Simulation summary

1. bcc wolfram: DFT-PBE crystallographic density D_x 18.96 g cm⁻³, average nearest-neighbor distance 2.755 Å, a-axis lattice constant 3.182 Å, average nearest-neighbor distance at the 8-coordinate W site 2.755 Å; vs experimental value: density = 19.3 g/cm³ (bcc, wire), a = 3.16 Å (bcc, pyrolytic deposit)
2. Ge3Si3N8 (space group P-6), +1% uniaxial strain along [0001]: LAK calculated electronic band gap 4.11 eV
3. Ti2P3I3 (space group Pm), on the lattice of Hf2P3I3: PBE+D3(BJ) (remark: doubtful) electronic DOS in a window of about ±0.2 eV centered on the Fermi energy 0.359 states/eV per atom
4. scandium aluminum phosphide Sc5Al2P7 (space group C2/m), -2% biaxial strain in the (010) plane: vdW-DF-cx atomic volume 17.3 A^3/atom